Computed values

Formula	Symmetry	Functional	m_e* [m_e]
YScAlN3	C2/m	SCAN	0.34